Computed values

1. CaReBr5Cl (P1, #1), lattice fixed to that of CaMnBr5Cl: r2SCAN meta-GGA net spin moment 0.38 μB/atom
2. HfPt4 (I4/m, #87): SevenNet-l3i5 (machine-learned potential) wavenumber of the lowest-lying optical phonon at the Brillouin zone centre (negative if imaginary) 90.85 cm⁻¹